According to PBEsol+DMFT, hexagonal Co3N (-0.75% uniaxial strain along [0001]) has a max. long-lived d moment (PM state) of 0.565 μB, a maximum equal-time d-shell moment of 1.573 μB and an effective mass enhancement of 2.158.
At the PBEsol level, AsB4NP2 (Cm, #8) shows a volume per atom of 10.4 Å³ per atom.
At the HSE06 level, SrPtAl2 (R-3m) shows a volume per atom of 23.0 Å³ per atom.
At the rVV10 level, CCl6In4O (R3m, #160) shows a wavenumber of the lowest-lying optical phonon at the Brillouin zone centre (negative if imaginary) of -60.35 cm-1.
In experiments on Si2Te3 (P-31c), the density is 4.39 g/cm³. According to r²SCAN+rVV10, Si2Te3 (P-31m, #162) has a volumetric mass density of 5.164 g/cm³, a ⟨d_NN⟩ of 2.534 Å, a unit cell dimension a of 6.790 Å, a c-axis lattice parameter of 7.070 Å and a mean separation ⟨d⟩ between silicon and its 4 closest neighbors of 2.650 Å.
At the SOGGA11-X level, BiGa4P3 (P-43m, #215) shows a calculated electronic band gap of 2.23 eV.
According to PET-OMAD-S+D3(BJ) (machine-learned potential), Br3SbSr3 (Pm-3m, #221) has a wavenumber of the lowest-lying optical phonon at the Brillouin zone centre (negative if imaginary) of 34.96 cm-1, an isotropic average of the lattice thermal conductivity tensor at 300 K of 1.964 W/mK and an orientation-averaged phonon thermal conductivity at 300 K for isotopically pure material of 1.973 W/mK.
According to SevenNet-l3i5 (machine-learned potential), SrPt2Ga3 intermetallic (P6/mmm, #191) has a compression modulus of 87 GPa.